Calculated properties

| crystal | case | functional | remark | ¹⁷O NMR quadrupolar coupling magnitude abs(C_Q), averaged over 33 sites [MHz] | minimum magnitude of the ¹⁷O quadrupolar coupling constant C_Q over 33 sites [MHz] | maximum absolute nuclear quadrupole coupling constant C_Q of oxygen-17 among 33 sites [MHz] | 1σ spread in the magnitude of C_Q(¹⁷O) across 33 sites [MHz] | average absolute quadrupolar coupling constant C_Q of O-17, 6 sites bonded to 2 Ga [MHz] | average absolute quadrupolar coupling constant C_Q of O-17, 4 sites bonded to 2 In [MHz] |
|---|---|---|---|---|---|---|---|---|---|
| amorphous In-Ga oxide (In:Ga = 1:2) | hydroxyl's O at interstitial H (charge -1; with two electrons trapped on metals) | LAK on r²SCAN geometries | such values missed their lab check; a learned potential made the glass; some sites may ionize in a larger cell; some sites aren't minima in HSE06; most sites include a lasting rearrangement of the glass; most sites are probably less stable than at charge +1 | 5.83 | 2.79 | 7.11 | 1.07 | 6.42 | 6.12 |